Calculated properties

PBEsol predicts that Sc:Hf0.5Zr0.5O2 in the antipolar Pbca phase, 18.8 cation% Sc, with compensating V_O on 4.69% of O sites (0 GPa, Hf13Zr13Sc6O61 quasirandom supercell, single configuration) (remark: not checked against measurements) has a shortest edge of the pseudocubic cell of 5.040 Å, a middle edge of the pseudocubic cell of 5.076 Å and a longest edge of the pseudocubic cell of 5.153 Å. r2SCAN gives Ga:Hf0.5Zr0.5O2 in the antipolar Pbca phase, 6.25 cation% Ga, with compensating V_O on 1.56% of O sites (lattice-matched to the polar phase's (111) plane under -3% biaxial strain, own minimum-energy orientation, cation disorder from a single Hf15Zr15Ga2O63 SQS) (remark: not checked against measurements) a shortest edge of the pseudocubic cell of 4.961 Å, a middle edge of the pseudocubic cell of 5.037 Å and a longest edge of the pseudocubic cell of 5.188 Å. LDA gives Al:Hf0.5Zr0.5O2 in the antipolar Pbca phase, 6.25 cation% Al, with compensating V_O on 1.56% of O sites (lattice-matched to the polar phase's (111) plane under -2% biaxial strain, own minimum-energy orientation, cation disorder from a single Hf15Zr15Al2O63 SQS) (remark: not checked against measurements) a shortest edge of the pseudocubic cell of 4.911 Å, a middle edge of the pseudocubic cell of 4.977 Å and a longest edge of the pseudocubic cell of 5.131 Å. LDA gives antipolar orthorhombic (Pbca) Hf0.5Zr0.5O2 with Y on 9.38% of the cation sites and P on 9.38% of the cation sites (stress-free, one quasi-random Hf13Zr13Y3P3O64 cell) (remark: not checked against measurements) a shortest edge of the pseudocubic cell of 4.997 Å, a middle edge of the pseudocubic cell of 5.100 Å and a longest edge of the pseudocubic cell of 5.240 Å. PBEsol predicts that monoclinic (P21/c) HfO2 with Ce on 6.25% of the cation sites (clamped to the polar phase's (111) plane at 0% biaxial strain, in its own lowest orientation, one quasi-random Hf30Ce2O64 cell) (remark: not checked against measurements; the monoclinic phase is strongly distorted) has a shortest edge of the pseudocubic cell of 5.067 Å, a middle edge of the pseudocubic cell of 5.184 Å and a longest edge of the pseudocubic cell of 5.402 Å. r2SCAN gives vacancy-compensated Pbcn-HfO2 containing 6.25 at.% Gd and 3.12 at.% Ti on a cation basis with 1.56% of its O sites empty (0 GPa, Hf29Gd2TiO63 quasirandom supercell, single configuration) (remark: not checked against measurements) a shortest edge of the pseudocubic cell of 4.952 Å, a middle edge of the pseudocubic cell of 5.226 Å and a longest edge of the pseudocubic cell of 5.710 Å. LDA gives tetragonal (P42/nmc) Hf0.5Zr0.5O2 with Ba on 3.12% of the cation sites and compensating vacancies on 1.56% of the O sites (clamped to the polar phase's (001) plane at +3% biaxial strain, in its own lowest orientation, one quasi-random Zr16Hf15BaO63 cell) (remark: not checked against measurements; the tetragonal cell is distorted, and is tetragonal only on average) a shortest edge of the pseudocubic cell of 5.006 Å, a middle edge of the pseudocubic cell of 5.149 Å and a longest edge of the pseudocubic cell of 5.374 Å. r2SCAN predicts that the P21/c monoclinic phase of ZrO2 with Ba dopants at 3.12% of cation sites and charge-neutralizing O vacancies at 1.56% of sites (lattice-matched to the polar phase's (001) plane under +1% biaxial strain, own minimum-energy orientation, cation disorder from a single Zr31BaO63 SQS) (remark: not checked against measurements) has a shortest edge of the pseudocubic cell of 5.125 Å, a middle edge of the pseudocubic cell of 5.284 Å and a longest edge of the pseudocubic cell of 5.361 Å.